[r²SCAN] Pb2LuTaO6 (space group Fm-3m): calculated VBM–CBM gap = 2.83 eV
[r²SCAN] monoclinic IrCa2Si2 (space group C2/c): calculated VBM–CBM gap = 0.00 eV
[r²SCAN] rhombohedral Zn2Mg2RbAs3 (space group R-3m): net magnetization = 0.00 μB/atom
[r²SCAN+U] rhombohedral Rh3NiBaO8 (space group R-3m): E_form = -1.36 eV per atom
[PBE] orthorhombic InBiS3 (space group Pnma): E_form = -0.46 eV per atom
[r²SCAN+rVV10] cubic perovskite CsCaCl3 (space group Pm-3m): atomic volume = 30.9 A^3/atom
[r²SCAN] Y3NF6 (space group Fd-3m): E_form = -3.85 eV per atom
[PBE] rhombohedral Pt7Eu3B2 (space group R-3m): calculated VBM–CBM gap = 0.00 eV